Computed values

Crystal & Symmetry & Case & Functional & Remark & Surface binding energy per adsorbed H atom with respect to ½ H2 (negative if favourable, not ZPE-corrected) [eV] \\
\hline
CoSi & P213 & free-standing 0.62 nm thick (110) film, 12 atomic layers, both faces Si-terminated and cut 0.58 Å above the next Co/Si layer, with 3.7 H atoms/nm² adsorbed in an ordered layer on the top face & PBEsol on rescaled r2SCAN geometries & not checked against measurements & -0.52 \\